Computed values

formula	system	method	remark	quadrupole coupling C_Q of ¹⁷O [MHz]
amorphous InGaZnO4 (cooled at 270 K/ps)	O atom (bonded to 1 In, 1 Ga and 1 Zn; 1.53 Å from the defect) at interstitial H (charge +1; as a hydroxyl; nearest metals In at 2.4 Å, In at 2.6 Å, Zn at 2.8 Å, Zn at 2.8 Å and Ga at 2.8 Å)	HSE06 on r2SCAN geometries	such values missed their lab check; a learned potential made the glass	2.08